Calculated properties

compound, system, functional, mean coordination bond length ⟨Sc–NH3⟩ [Å], average Sc–OH₂ bond length [Å], number of solute–H···OH₂ hydrogen bonds to the outer waters, total number of HBs accepted from the outer solvating waters
aqueous [Sc(NH3)(H2O)7]³⁺, "square antiprismatic, singlet", B3LYP-D4/C-PCM with 12 explicit outer waters, 2.341, 2.255, 11, 2